First-principles data

## antifluorite beryllium carbide
r2SCAN+rVV10 results
calculated smallest direct band-gap energy E_g,dir: 4.64 eV

## HfZrO4 (space group I-4m2)
HSE06 results
calculated smallest direct band-gap energy E_g,dir: 5.94 eV

## NaCo2InS4 (space group P-3m1)
r2SCAN results
calculated smallest direct band-gap energy E_g,dir: 1.11 eV

## chromium monoxide (space group P42/mmc)
PBE+U results
calculated smallest direct band-gap energy E_g,dir: 2.03 eV